Relaxed structures from a DFT study of Li on Zn's site next to interstitial F in InGaZnO4 (P2/m)

They can include metastable forms and reference structures, such as a clean host or a free molecule. Learned potentials proposed many of the starting structures, and made any amorphous part.

A periodic cell (FGa24In24LiO96Zn23, charge -2), relaxed in HSE06:
169
Lattice="-6.6269 -7.6318 8.5523 -6.6422 7.5823 -8.6074 -3.3892 -9.5682 -8.6349" pbc="T T T"
O -9.951 -1.952 -14.874
O -13.36 -5.806 -12.852
O -6.698 -5.782 -12.817
O -8.344 -2.94 -12.821
O -10.008 -0.04 -12.822
O -9.997 -5.792 -12.731
O -11.674 -2.914 -12.741
O -8.301 2.809 -12.665
In -11.679 -4.834 -11.779
In -10.011 -1.973 -11.788
In -8.365 -4.825 -11.733
In -8.348 0.888 -11.686
O -11.7 -6.739 -10.732
O -6.729 -3.884 -10.683
O -8.378 -1.046 -10.709
O -8.374 -6.719 -10.588
O -10.022 -3.874 -10.612
F -6.686 5.755 -9.153
Ga -13.288 -9.57 -8.664
Zn -5.017 -6.765 -8.687
Zn -11.669 -6.709 -8.747
Ga -10.032 -3.872 -8.682
Zn -6.687 -3.879 -8.705
Zn -8.35 -1.051 -8.732
Ga -6.823 -9.543 -8.649
Ga -15.012 -6.782 -8.644
Ga -8.392 -6.707 -8.645
Ga -5.028 -1.041 -8.597
Ga -6.69 1.759 -8.593
Ga -8.244 4.782 -8.597
O -13.357 -7.701 -8.442
O -6.799 -7.675 -8.421
O -8.427 -4.832 -8.435
O -10.067 -2.008 -8.429
O -9.978 -7.637 -8.335
O -11.612 -4.787 -8.329
O -4.987 -4.795 -8.292
O -6.639 -1.944 -8.293
O -8.296 0.858 -8.292
O -6.738 3.549 -8.285
O -15.004 -6.767 -6.476
O -8.417 -6.711 -6.453
O -11.694 -1.041 -6.465
O -11.586 -6.672 -6.352
O -10.044 -3.881 -6.435
O -3.402 -3.881 -6.43
O -13.243 -3.835 -6.363
O -5.045 -1.056 -6.433
O -6.699 1.736 -6.366
O -9.903 1.881 -6.352
O -8.316 4.691 -6.388
Ga -14.939 -10.518 -6.275
O -13.305 -9.574 -6.332
O -9.97 -9.521 -6.325
O -6.838 -9.526 -6.302
O -4.982 -6.675 -6.326
O -6.619 -3.833 -6.335
O -8.274 -1.004 -6.315
O -4.92 4.758 -6.304
Zn -5.073 -10.473 -6.194
Ga -3.349 -7.671 -6.215
Zn -11.656 -10.542 -6.076
Ga -8.372 -10.507 -6.133
Zn -13.3 -7.659 -6.081
Ga -9.993 -7.653 -6.134
Ga -11.634 -4.803 -6.141
Zn -8.347 -4.791 -6.056
Ga -5.005 -4.805 -6.136
Ga -6.656 -1.955 -6.134
Ga -8.314 0.878 -6.129
Zn -6.631 3.72 -6.116
Zn -6.71 -7.62 -6.049
Zn -10 -1.956 -6.045
Zn -3.329 -1.946 -6.026
Zn -4.978 0.886 -6.046
O -8.394 -10.553 -4.183
O -9.995 -7.668 -4.19
O -11.654 -4.829 -4.205
O -5.015 -4.785 -4.186
O -13.297 -1.977 -4.191
O -6.658 -1.95 -4.19
O -8.327 0.898 -4.189
O -9.996 -13.387 -4.115
O -11.619 -10.551 -4.084
O -13.278 -7.658 -4.091
O -6.668 -7.611 -4.055
O -8.3 -4.788 -4.066
O -9.972 -1.921 -4.064
O -3.308 -1.898 -4.053
O -11.578 0.909 -4.095
O -4.961 0.934 -4.067
In -13.327 -9.604 -3.172
In -11.672 -12.455 -3.104
In -8.35 -12.443 -3.093
In -10.003 -9.587 -3.071
In -6.686 -9.569 -3.136
In -11.649 -6.725 -3.082
In -8.331 -6.709 -3.055
In -5.004 -6.702 -3.074
In -9.973 -3.858 -3.092
In -3.349 -3.835 -3.067
In -8.318 -0.991 -3.081
In -4.992 -0.979 -3.073
In -9.961 1.869 -3.091
In -6.646 1.878 -3.102
In -3.325 1.893 -3.066
In -13.301 -3.869 -3.049
In -6.657 -3.841 -3.049
In -11.657 -0.996 -3.002
In -1.66 -0.96 -2.976
O -11.713 -14.358 -2.121
O -6.696 -11.487 -2.115
O -8.349 -8.64 -2.084
O -10.002 -5.784 -2.074
O -3.372 -5.757 -2.059
O -11.596 -2.973 -2.101
O -5.019 -2.885 -2.053
O -6.67 -0.03 -2.088
O -8.342 -14.33 -1.984
O -10.004 -11.507 -1.965
O -11.659 -8.651 -1.982
O -5.01 -8.613 -1.984
O -13.309 -5.806 -1.982
O -1.757 -2.921 -1.958
O -9.939 -0.022 -1.958
O -6.657 -5.74 -1.943
O -8.3 -2.884 -1.948
O -3.363 0.005 -1.947
Zn -6.679 -11.467 -0.131
Zn -8.319 -8.623 -0.098
Zn -9.985 -5.753 -0.088
Zn -3.321 -5.716 -0.071
Zn -11.66 -2.866 -0.072
Zn -4.949 -2.86 -0.059
Li -13.243 -0.114 -0.136
Zn -6.655 0.006 -0.101
Ga -10.006 -11.515 -0.031
Ga -5.027 -8.611 -0.045
Ga -6.663 -5.749 -0.002
Ga -8.313 -2.888 -0.003
O -8.384 -12.465 0.164
O -10.038 -9.628 0.157
O -11.685 -6.802 0.161
O -5.053 -6.732 0.18
O -6.693 -3.865 0.193
O -8.317 -1.003 0.2
O -9.951 -15.261 0.29
O -6.614 -9.538 0.267
O -8.264 -6.681 0.281
O -9.908 -3.818 0.288
O -3.249 -3.788 0.333
O -5.001 -0.916 0.334
O -2.008 -0.974 0.378
O -11.373 -0.917 0.406
O -6.688 -5.769 2.142
O -8.329 -2.909 2.144
O -8.244 -8.581 2.227
O -9.906 -5.724 2.217
O -4.913 -2.821 2.266
Ga -8.292 -6.693 2.445
Ga -9.943 -3.829 2.419
Ga -3.278 -3.797 2.426
Zn -8.312 -12.426 2.515
Ga -6.636 -9.546 2.48
Zn -4.975 -6.689 2.543
Zn -6.62 -3.825 2.531
O -8.328 -6.693 4.365
In -6.633 -5.726 5.504
O -6.674 -7.556 6.466

A periodic cell (FGa24In24LiO96Zn23, net moment 2 μB), relaxed in HSE06:
169
Lattice="-6.6269 -7.6318 8.5523 -6.6422 7.5823 -8.6074 -3.3892 -9.5682 -8.6349" pbc="T T T"
O -9.972 -1.943 -14.922
O -13.351 -5.808 -12.865
O -6.701 -5.795 -12.799
O -8.358 -2.921 -12.83
O -10.043 -0.073 -12.766
O -10.019 -5.781 -12.733
O -11.664 -2.914 -12.705
O -8.313 2.788 -12.696
In -11.684 -4.839 -11.736
In -8.366 -4.818 -11.74
In -10.013 -1.984 -11.69
In -6.698 -1.976 -11.698
In -8.346 0.882 -11.673
O -11.715 -6.75 -10.737
O -6.727 -3.889 -10.686
O -8.366 -1.038 -10.684
O -8.403 -6.7 -10.606
O -10.024 -3.882 -10.593
Zn -11.664 -6.71 -8.754
Ga -14.83 -6.648 -8.82
Ga -8.476 -6.66 -8.672
Zn -6.693 -3.873 -8.701
Zn -8.332 -1.039 -8.698
Zn -10.004 1.76 -8.707
Ga -8.333 4.446 -8.728
Ga -13.355 -9.61 -8.64
Ga -6.69 -9.482 -8.564
F -4.89 -8.763 -8.637
Zn -5.097 -6.745 -8.628
Ga -10.038 -3.849 -8.645
Ga -5.031 -1.034 -8.603
Ga -6.656 1.781 -8.605
O -13.349 -7.696 -8.422
O -6.949 -7.586 -8.37
O -8.442 -4.808 -8.423
O -10.066 -1.984 -8.447
O -6.698 3.65 -8.376
O -10.012 -7.632 -8.32
O -11.623 -4.784 -8.339
O -4.979 -4.783 -8.297
O -6.63 -1.942 -8.293
O -8.276 0.898 -8.297
O -13.36 -9.61 -6.484
O -6.724 -9.562 -6.486
O -10.06 -3.86 -6.458
O -11.688 -1.043 -6.468
O -9.957 -9.53 -6.375
O -15.072 -6.781 -6.369
O -8.472 -6.688 -6.365
O -4.998 -6.684 -6.357
O -3.412 -3.866 -6.438
O -5.05 -1.03 -6.429
O -6.688 1.8 -6.428
O -8.369 4.683 -6.388
Ga -14.984 -10.538 -6.263
O -11.623 -6.673 -6.348
O -13.243 -3.833 -6.345
O -6.623 -3.825 -6.334
O -8.264 -0.991 -6.332
O -9.906 1.852 -6.314
O -4.928 4.757 -6.309
Ga -8.334 -10.504 -6.213
Ga -11.637 -4.801 -6.153
Zn -11.664 -10.542 -6.102
Zn -5.02 -10.504 -6.073
Zn -13.307 -7.695 -6.111
Ga -10.024 -7.653 -6.139
Ga -3.418 -7.684 -6.069
Zn -6.762 -7.612 -6.099
Ga -5.013 -4.798 -6.15
Ga -6.648 -1.949 -6.117
Ga -8.291 0.888 -6.14
Zn -6.631 3.752 -6.081
Zn -8.36 -4.772 -6.046
Zn -9.991 -1.944 -6.029
Zn -3.343 -1.929 -6.028
Zn -4.98 0.9 -6.017
O -8.352 -10.516 -4.261
O -10.033 -7.692 -4.197
O -11.632 -4.827 -4.211
O -5.02 -4.803 -4.202
O -13.294 -1.972 -4.218
O -6.648 -1.942 -4.172
O -8.286 0.89 -4.198
O -10.007 -13.407 -4.121
O -11.636 -10.548 -4.115
O -13.304 -7.675 -4.125
O -6.673 -7.638 -4.097
O -8.312 -4.768 -4.059
O -11.602 0.907 -4.089
O -9.96 -1.929 -4.047
O -3.301 -1.906 -4.04
O -4.94 0.926 -4.033
In -8.356 -12.419 -3.189
In -13.282 -3.888 -3.157
In -11.669 -12.461 -3.108
In -10.007 -9.589 -3.102
In -6.693 -9.558 -3.113
In -11.658 -6.738 -3.093
In -8.349 -6.71 -3.109
In -5.039 -6.703 -3.06
In -9.982 -3.854 -3.054
In -3.356 -3.851 -3.114
In -6.662 -3.841 -3.058
In -9.94 1.849 -3.146
In -6.639 1.873 -3.086
In -11.632 -1.001 -3.036
In -8.302 -0.994 -3.045
In -4.975 -0.981 -3.021
In -1.649 -0.954 -3.025
In -3.318 1.888 -2.999
O -11.678 -14.357 -2.082
O -8.323 -14.316 -2.059
O -6.723 -11.491 -2.132
O -8.364 -8.635 -2.105
O -10.012 -5.786 -2.088
O -3.372 -5.756 -2.08
O -11.673 -2.944 -2.079
O -5 -2.912 -2.055
O -6.656 -0.033 -2.054
O -9.982 -11.503 -1.992
O -11.669 -8.653 -1.992
O -5.035 -8.613 -1.964
O -13.31 -5.793 -1.994
O -6.675 -5.748 -1.956
O -1.673 -2.93 -1.981
O -8.309 -2.89 -1.939
O -9.945 -0.011 -1.946
O -3.307 -0.038 -1.876
Zn -6.651 -11.42 -0.154
Ga -10.005 -11.5 -0.052
Zn -8.34 -8.609 -0.12
Zn -9.977 -5.761 -0.103
Zn -11.63 -2.877 -0.098
Zn -4.975 -2.863 -0.07
Li -13.147 -0.016 -0.095
Zn -6.628 -0.009 -0.066
Ga -5.038 -8.611 -0.022
Ga -6.685 -5.749 -0.014
Ga -8.322 -2.894 0.003
O -10.043 -9.621 0.148
O -11.678 -6.79 0.147
O -8.339 -12.412 0.184
O -5.083 -6.739 0.182
O -6.704 -3.869 0.192
O -8.344 -1.01 0.192
O -6.636 -9.52 0.285
O -8.275 -6.681 0.285
O -3.311 -3.909 0.322
O -9.922 -3.826 0.283
O -11.537 -0.967 0.314
O -4.913 -0.919 0.326
O -1.853 -1.395 0.428
O -9.672 -15.015 0.479
O -6.699 -5.773 2.145
O -8.346 -2.913 2.141
O -8.259 -8.57 2.248
O -9.91 -5.725 2.233
O -4.92 -2.836 2.248
Ga -9.944 -3.842 2.443
Ga -3.331 -3.842 2.44
Zn -8.325 -12.384 2.477
Ga -6.645 -9.537 2.456
Ga -8.299 -6.69 2.452
Zn -4.998 -6.697 2.542
Zn -6.642 -3.834 2.527
O -8.317 -6.689 4.398
In -6.644 -5.767 5.528
O -6.634 -7.668 6.527

A periodic cell (FGa24In24LiO96Zn23, charge +1, net moment 3 μB), relaxed in HSE06:
169
Lattice="-6.6269 -7.6318 8.5523 -6.6422 7.5823 -8.6074 -3.3892 -9.5682 -8.6349" pbc="T T T"
O -9.968 -1.96 -14.925
Ga -8.409 -2.931 -14.663
O -13.336 -5.773 -12.868
O -6.722 -5.748 -12.824
O -8.377 -2.949 -12.76
O -10.016 -0.074 -12.826
O -10.003 -5.751 -12.679
O -11.657 -2.923 -12.684
O -8.307 2.84 -12.645
In -8.359 0.877 -11.756
In -11.684 -4.827 -11.682
In -10.022 -1.962 -11.678
In -6.687 -1.968 -11.667
In -8.364 -4.824 -11.63
O -11.715 -6.763 -10.73
O -6.706 -3.879 -10.664
O -8.359 -1.018 -10.692
O -8.37 -6.74 -10.582
O -10.028 -3.867 -10.555
Ga -6.938 -9.452 -8.775
Ga -6.679 1.61 -8.752
Li -16.587 -9.579 -8.694
Zn -11.654 -6.682 -8.749
Zn -5.009 -6.745 -8.694
Zn -6.674 -3.886 -8.674
Zn -8.355 -1.078 -8.715
Ga -8.401 -6.681 -8.63
Ga -10.033 -3.864 -8.613
Ga -5.007 -1.07 -8.611
F -6.684 5.75 -8.556
Ga -8.303 4.729 -8.508
O -13.335 -7.688 -8.406
O -6.807 -7.649 -8.409
O -8.42 -4.823 -8.444
O -10.072 -1.993 -8.418
O -9.98 -7.632 -8.333
O -11.626 -4.783 -8.315
O -4.974 -4.797 -8.298
O -6.629 -1.939 -8.289
O -8.288 0.844 -8.272
O -6.735 3.374 -8.219
O -15.013 -6.758 -6.464
O -8.401 -6.721 -6.458
O -10.035 -3.886 -6.458
O -11.694 -1.039 -6.454
O -8.322 4.71 -6.473
O -13.403 -9.65 -6.353
O -6.751 -9.61 -6.394
O -3.404 -3.877 -6.428
O -13.249 -3.838 -6.35
O -5.04 -1.046 -6.411
O -9.918 1.889 -6.351
O -6.712 1.869 -6.385
O -4.939 4.769 -6.36
O -9.956 -9.523 -6.335
O -11.585 -6.673 -6.329
O -4.977 -6.676 -6.332
O -6.616 -3.841 -6.343
O -8.265 -0.992 -6.302
Ga -8.371 -10.527 -6.158
Ga -3.353 -7.657 -6.21
Ga -8.332 0.892 -6.175
Zn -11.634 -10.556 -6.104
Zn -13.31 -7.646 -6.135
Ga -9.984 -7.65 -6.149
Zn -6.69 -7.635 -6.078
Ga -11.636 -4.795 -6.144
Ga -4.998 -4.802 -6.122
Ga -6.647 -1.962 -6.149
Zn -4.968 0.9 -6.094
Zn -5.018 -10.494 -6.043
Zn -8.337 -4.797 -6.028
Zn -9.999 -1.958 -6.05
Zn -3.327 -1.952 -6.02
Zn -6.632 3.803 -5.99
O -8.359 -10.537 -4.22
O -9.982 -7.672 -4.21
O -11.645 -4.796 -4.197
O -5.006 -4.787 -4.175
O -13.295 -1.978 -4.2
O -6.653 -1.968 -4.203
O -8.298 0.921 -4.239
O -9.992 -13.398 -4.103
O -11.646 -10.533 -4.122
O -13.282 -7.701 -4.148
O -6.669 -7.648 -4.092
O -9.993 -1.946 -4.061
O -11.609 0.915 -4.096
O -4.983 0.951 -4.113
O -8.312 -4.781 -4.048
O -3.277 -1.922 -4.028
In -11.633 -6.737 -3.162
In -8.3 -0.998 -3.157
In -9.959 1.891 -3.167
In -11.666 -12.45 -3.112
In -8.356 -12.437 -3.099
In -9.999 -9.586 -3.104
In -6.693 -9.564 -3.092
In -8.329 -6.709 -3.068
In -5.012 -6.7 -3.093
In -13.292 -3.857 -3.089
In -11.664 -0.994 -3.067
In -5 -0.985 -3.13
In -6.644 1.881 -3.089
In -3.327 1.912 -3.126
In -9.984 -3.851 -3.038
In -6.656 -3.85 -3.043
In -3.336 -3.831 -3.017
In -1.647 -0.951 -3.023
O -11.724 -14.367 -2.128
O -6.718 -11.484 -2.096
O -8.361 -8.634 -2.092
O -13.3 -5.824 -2.051
O -10.026 -5.786 -2.079
O -3.353 -5.768 -2.066
O -5.012 -2.872 -2.057
O -6.671 -0.037 -2.115
O -8.323 -14.344 -1.989
O -10.005 -11.491 -1.99
O -11.654 -8.638 -1.995
O -5.025 -8.598 -1.964
O -6.659 -5.756 -1.952
O -11.656 -2.926 -2.011
O -9.923 -0.008 -2.037
O -3.367 0.018 -1.998
O -8.31 -2.859 -1.948
O -1.667 -2.875 -1.835
Ga -9.789 0.076 -0.194
Zn -6.693 -11.461 -0.108
Zn -8.326 -8.62 -0.107
Zn -9.974 -5.763 -0.104
Zn -3.339 -5.741 -0.088
Zn -4.983 -2.864 -0.071
Zn -6.654 0.021 -0.136
Ga -8.365 -14.347 -0.047
Ga -10.004 -11.514 -0.042
Ga -5.036 -8.601 -0.021
Ga -6.671 -5.752 -0.009
Ga -8.297 -2.882 -0.011
Zn -11.564 -2.84 -0.025
O -8.389 -12.465 0.158
O -10.029 -9.635 0.157
O -11.682 -6.83 0.185
O -5.058 -6.726 0.192
O -6.699 -3.867 0.17
O -8.307 -0.977 0.215
O -9.94 -15.255 0.284
O -6.623 -9.532 0.286
O -8.271 -6.684 0.283
O -9.895 -3.82 0.289
O -3.278 -3.804 0.333
O -5.01 -0.906 0.318
O -2.113 -0.878 0.419
O -11.211 -0.808 0.506
O -6.697 -5.76 2.128
O -8.326 -2.905 2.128
O -8.253 -8.577 2.246
O -9.901 -5.712 2.226
O -4.925 -2.828 2.242
Ga -8.286 -6.694 2.438
Ga -9.93 -3.828 2.429
Ga -3.307 -3.803 2.436
Zn -8.324 -12.408 2.519
Ga -6.645 -9.544 2.451
Zn -5 -6.686 2.53
Zn -6.629 -3.838 2.551
O -8.303 -6.691 4.374
In -6.634 -5.746 5.563
O -6.665 -7.634 6.546

A periodic cell (FGa24In24LiO96Zn23, charge +2, net moment 4 μB), relaxed in HSE06:
169
Lattice="-6.6269 -7.6318 8.5523 -6.6422 7.5823 -8.6074 -3.3892 -9.5682 -8.6349" pbc="T T T"
O -9.976 -1.896 -14.985
Ga -8.419 -2.918 -14.663
O -13.33 -5.772 -12.877
O -6.724 -5.747 -12.825
O -8.409 -2.927 -12.761
O -10 -5.755 -12.685
O -11.629 -2.904 -12.679
O -10.017 -0.075 -12.692
O -8.31 2.797 -12.653
In -11.682 -4.83 -11.697
In -6.693 -1.964 -11.677
In -8.364 -4.828 -11.642
In -10.024 -1.99 -11.567
In -8.34 0.887 -11.641
O -11.715 -6.766 -10.739
O -6.71 -3.879 -10.673
O -8.367 -6.742 -10.581
O -8.342 -1.031 -10.649
O -10.027 -3.899 -10.534
Ga -6.935 -9.461 -8.779
Zn -11.632 -6.676 -8.765
Ga -14.91 -6.715 -8.712
Zn -5.094 -6.703 -8.717
Zn -6.678 -3.883 -8.684
Zn -8.347 -1.088 -8.664
Ga -6.665 1.61 -8.722
Ga -8.408 -6.682 -8.633
Ga -10.032 -3.875 -8.586
Ga -5.004 -1.073 -8.615
F -6.678 5.731 -8.559
Ga -8.303 4.723 -8.51
O -13.314 -7.681 -8.4
O -6.814 -7.655 -8.403
O -8.413 -4.828 -8.429
O -10.075 -2.003 -8.427
O -9.981 -7.632 -8.327
O -11.634 -4.787 -8.305
O -4.972 -4.797 -8.296
O -6.615 -1.953 -8.276
O -8.283 0.844 -8.27
O -6.734 3.376 -8.206
O -15.137 -6.831 -6.59
O -10.039 -3.893 -6.456
O -11.695 -1.051 -6.455
O -8.316 4.721 -6.471
O -13.415 -9.637 -6.351
O -6.745 -9.611 -6.395
O -8.398 -6.73 -6.45
O -4.914 -6.726 -6.411
O -3.399 -3.89 -6.433
O -5.033 -1.055 -6.405
O -9.914 1.888 -6.354
O -6.706 1.861 -6.388
O -4.942 4.785 -6.358
O -9.959 -9.523 -6.342
O -11.605 -6.679 -6.318
O -13.263 -3.854 -6.331
O -6.603 -3.861 -6.334
O -8.262 -1.004 -6.315
Ga -8.372 -10.524 -6.168
Ga -9.993 -7.651 -6.151
Ga -8.327 0.885 -6.175
Zn -11.637 -10.551 -6.109
Zn -13.341 -7.64 -6.142
Zn -6.69 -7.643 -6.073
Ga -11.643 -4.801 -6.138
Ga -4.987 -4.817 -6.123
Ga -6.637 -1.975 -6.148
Zn -4.961 0.891 -6.091
Zn -5.018 -10.493 -6.036
Zn -8.335 -4.804 -6.028
Zn -9.997 -1.966 -6.033
Zn -3.324 -1.959 -6.018
Zn -6.629 3.798 -5.996
Ga -3.381 -7.677 -5.927
O -8.358 -10.524 -4.227
O -13.326 -7.68 -4.157
O -9.988 -7.673 -4.212
O -11.647 -4.796 -4.192
O -4.998 -4.833 -4.181
O -13.296 -1.972 -4.191
O -6.654 -1.975 -4.205
O -8.293 0.911 -4.244
O -9.995 -13.392 -4.116
O -11.651 -10.524 -4.126
O -6.64 -7.632 -4.09
O -9.991 -1.946 -4.053
O -11.607 0.909 -4.102
O -4.983 0.943 -4.111
O -8.314 -4.782 -4.049
O -3.275 -1.933 -4.026
In -11.637 -6.737 -3.171
In -9.948 1.886 -3.192
In -11.667 -12.444 -3.127
In -8.353 -12.425 -3.133
In -10.001 -9.582 -3.103
In -6.69 -9.559 -3.104
In -8.335 -6.709 -3.077
In -13.293 -3.858 -3.097
In -6.658 -3.852 -3.054
In -11.661 -0.993 -3.058
In -8.297 -1.004 -3.149
In -5 -0.992 -3.132
In -6.64 1.876 -3.091
In -3.331 1.909 -3.135
In -5.035 -6.69 -2.987
In -9.984 -3.852 -3.03
In -3.334 -3.839 -3.026
In -1.649 -0.952 -3.018
O -11.718 -14.368 -2.136
O -6.714 -11.483 -2.111
O -8.356 -8.631 -2.099
O -10.029 -5.789 -2.081
O -5.014 -2.887 -2.066
O -6.669 -0.04 -2.112
O -8.306 -14.333 -2.015
O -10.001 -11.497 -1.995
O -11.664 -8.634 -2.003
O -13.284 -5.815 -2.027
O -3.355 -5.748 -2.024
O -11.657 -2.922 -2.01
O -9.925 0 -2.037
O -3.365 0.015 -1.999
O -5.043 -8.607 -1.928
O -6.681 -5.745 -1.933
O -8.309 -2.862 -1.943
O -1.665 -2.882 -1.84
Ga -9.789 0.073 -0.198
Ga -10.001 -11.51 -0.052
Zn -6.676 -11.444 -0.129
Zn -8.328 -8.619 -0.113
Zn -9.973 -5.766 -0.108
Zn -4.986 -2.866 -0.08
Zn -6.654 0.018 -0.133
O -9.912 -15.267 -0.02
Ga -5.042 -8.607 0.019
Ga -6.68 -5.749 0.014
Zn -3.34 -5.736 -0.045
Ga -8.299 -2.881 -0.008
Zn -11.558 -2.847 -0.025
Li -13.188 -0.089 -0.042
O -10.028 -9.639 0.148
O -8.371 -12.453 0.165
O -11.672 -6.838 0.193
O -5.065 -6.726 0.196
O -6.699 -3.863 0.188
O -8.312 -0.974 0.218
O -6.635 -9.537 0.306
O -8.277 -6.688 0.295
O -9.896 -3.823 0.293
O -3.279 -3.793 0.344
O -5.007 -0.909 0.318
O -2.098 -0.87 0.412
O -11.223 -0.79 0.506
O -6.7 -5.763 2.136
O -8.333 -2.898 2.129
O -9.903 -5.708 2.235
O -4.925 -2.823 2.25
O -8.258 -8.581 2.255
Ga -8.294 -6.699 2.433
Ga -9.934 -3.824 2.426
Ga -3.306 -3.796 2.429
Zn -8.333 -12.433 2.511
Ga -6.655 -9.553 2.456
Zn -5.001 -6.691 2.525
Zn -6.632 -3.831 2.532
O -8.304 -6.696 4.374
In -6.638 -5.744 5.512
O -6.664 -7.609 6.559

A periodic cell (FGa24In24LiO96Zn23, charge +1, net moment 3 μB), relaxed in HSE06:
169
Lattice="-6.6269 -7.6318 8.5523 -6.6422 7.5823 -8.6074 -3.3892 -9.5682 -8.6349" pbc="T T T"
O -9.973 -1.886 -14.979
Ga -8.421 -2.932 -14.675
O -13.336 -5.774 -12.881
O -6.715 -5.756 -12.83
O -8.409 -2.927 -12.769
O -9.999 -5.779 -12.723
O -11.629 -2.898 -12.689
O -10.008 -0.067 -12.682
O -8.304 2.789 -12.643
In -11.673 -4.839 -11.735
In -8.37 -4.839 -11.681
In -6.697 -1.968 -11.681
In -10.022 -1.993 -11.575
In -8.326 0.891 -11.595
O -11.709 -6.763 -10.747
O -6.719 -3.889 -10.684
O -8.369 -6.737 -10.585
O -10.026 -3.91 -10.551
O -8.346 -1.047 -10.646
Ga -6.922 -9.467 -8.758
Zn -11.629 -6.678 -8.775
Li -16.537 -9.594 -8.693
Ga -14.9 -6.704 -8.713
Zn -5.097 -6.695 -8.718
Zn -6.683 -3.878 -8.698
Zn -8.34 -1.07 -8.659
Ga -8.41 -6.684 -8.644
Ga -10.033 -3.878 -8.601
Ga -5.011 -1.056 -8.606
Ga -6.668 1.708 -8.595
Zn -9.971 1.849 -8.644
F -6.689 5.86 -8.629
Ga -8.215 4.671 -8.538
O -13.314 -7.679 -8.409
O -6.813 -7.651 -8.405
O -8.415 -4.83 -8.423
O -10.073 -2.008 -8.434
O -9.979 -7.632 -8.327
O -11.631 -4.79 -8.313
O -4.974 -4.79 -8.297
O -6.616 -1.957 -8.28
O -8.292 0.854 -8.28
O -6.709 3.501 -8.33
O -15.132 -6.826 -6.589
O -10.046 -3.901 -6.453
O -11.693 -1.052 -6.46
O -8.3 4.709 -6.457
O -13.419 -9.635 -6.362
O -6.756 -9.604 -6.39
O -8.402 -6.734 -6.442
O -4.912 -6.724 -6.406
O -3.392 -3.896 -6.435
O -5.028 -1.074 -6.417
O -6.69 1.735 -6.374
O -9.963 -9.524 -6.34
O -11.61 -6.683 -6.325
O -13.261 -3.857 -6.339
O -6.603 -3.865 -6.331
O -8.267 -1.026 -6.321
O -9.899 1.884 -6.343
O -4.951 4.772 -6.342
Ga -8.371 -10.522 -6.168
Ga -8.305 0.864 -6.151
Zn -11.65 -10.549 -6.114
Zn -5.017 -10.505 -6.057
Ga -9.998 -7.652 -6.141
Zn -13.343 -7.65 -6.126
Zn -6.691 -7.647 -6.069
Ga -11.646 -4.808 -6.125
Ga -4.986 -4.816 -6.123
Ga -6.637 -1.979 -6.146
Zn -4.968 0.868 -6.062
Zn -6.632 3.686 -6.085
Zn -8.338 -4.806 -6.034
Zn -9.998 -1.973 -6.036
Zn -3.321 -1.962 -6.019
Ga -3.374 -7.673 -5.917
O -8.364 -10.525 -4.225
O -9.999 -7.67 -4.203
O -11.652 -4.807 -4.184
O -4.996 -4.83 -4.182
O -13.294 -1.979 -4.193
O -6.65 -1.973 -4.2
O -8.317 0.888 -4.215
O -9.994 -13.387 -4.125
O -11.651 -10.527 -4.129
O -13.326 -7.68 -4.143
O -6.638 -7.626 -4.085
O -8.311 -4.781 -4.053
O -9.983 -1.944 -4.059
O -11.602 0.91 -4.11
O -4.957 0.925 -4.078
O -3.282 -1.927 -4.033
In -9.948 1.883 -3.187
In -11.67 -12.444 -3.134
In -8.348 -12.424 -3.137
In -10.004 -9.582 -3.102
In -6.687 -9.56 -3.11
In -11.65 -6.735 -3.122
In -8.337 -6.708 -3.078
In -6.657 -3.851 -3.055
In -11.661 -0.993 -3.062
In -8.3 -1.008 -3.133
In -4.993 -0.995 -3.11
In -6.64 1.867 -3.117
In -3.325 1.905 -3.121
In -5.03 -6.688 -2.985
In -13.293 -3.872 -3.048
In -9.986 -3.852 -3.039
In -3.328 -3.834 -3.029
In -1.644 -0.952 -3.019
O -11.712 -14.363 -2.136
O -6.703 -11.486 -2.122
O -8.353 -8.632 -2.101
O -10.015 -5.784 -2.079
O -5.013 -2.892 -2.059
O -6.669 -0.041 -2.106
O -8.305 -14.327 -2.018
O -10.002 -11.501 -1.997
O -11.662 -8.65 -2
O -13.285 -5.828 -1.987
O -3.364 -5.741 -2.021
O -11.642 -2.907 -2.038
O -9.936 -0.004 -2.023
O -3.347 0.013 -1.979
O -5.041 -8.608 -1.93
O -6.679 -5.743 -1.933
O -8.308 -2.868 -1.942
O -1.681 -2.859 -1.877
Ga -9.796 0.066 -0.184
Ga -10 -11.505 -0.055
Zn -6.667 -11.443 -0.138
Zn -8.327 -8.619 -0.112
Zn -9.981 -5.766 -0.099
Zn -4.964 -2.871 -0.072
Zn -6.653 0.018 -0.13
O -9.91 -15.236 -0.02
Ga -5.039 -8.609 0.018
Ga -6.678 -5.746 0.014
Zn -11.677 -2.956 -0.042
Ga -8.316 -2.886 -0.006
O -10.028 -9.635 0.142
O -8.367 -12.444 0.156
O -11.666 -6.826 0.174
O -5.063 -6.725 0.196
O -6.701 -3.86 0.19
O -8.312 -0.977 0.216
O -6.633 -9.537 0.3
O -8.273 -6.687 0.294
O -9.918 -3.818 0.289
O -3.25 -3.789 0.336
O -5.006 -0.909 0.316
O -2.1 -0.894 0.439
O -11.233 -0.793 0.516
O -6.696 -5.764 2.138
O -8.339 -2.901 2.125
O -9.906 -5.714 2.236
O -4.916 -2.824 2.242
O -8.254 -8.582 2.251
Ga -8.295 -6.697 2.431
Ga -9.947 -3.827 2.413
Ga -3.284 -3.796 2.414
Zn -8.326 -12.435 2.528
Ga -6.652 -9.556 2.465
Zn -4.987 -6.687 2.518
Zn -6.629 -3.827 2.52
O -8.304 -6.695 4.37
In -6.635 -5.737 5.493
O -6.659 -7.582 6.539
